{"formula": "MoO(OH)Cl2 on the Si-terminated (110) surface of Mo5Si3", "xc": "RPBE//rev-vdW-DF2", "remark": "the same calculation in rev-vdW-DF2 missed its lab check; a bond is so stretched that an adsorbate may be little more than its pieces; some starts fell apart, so it may be short-lived", "formation energy taking Mo(s), HCl(g), H2O(g) and H2(g) as the reference states [eV]": -2.31}